Simulation summary

crystal, symmetry, case, method, result
Pt2Se3Te, P2/m, "atomically thin sheet, 1 layer thick", BEEF-vdW, ionization energy 5.49 eV
Au8BiIn4Sb3, Fmm2, -, BEEF-vdW, energy of formation -0.09 eV/atom